DFT results

## ordered AgIn0.5Ga0.5S2 [I-4], +1.8% shear strain between [001] and [100]
PBE results
theoretical minimum direct energy gap: 0.620 eV

## Sc3C2Cl [P-3m1]
rSCAN results
remark: doubtful: it includes the strain energy of another functional's geometry
ΔEf: -1.2 eV per atom